DFT results

Calculations on Mn$_5$Rh in Amm2 with r²SCAN yield a largest sphere-integrated spin magnetic moment of 3.75 μ_B.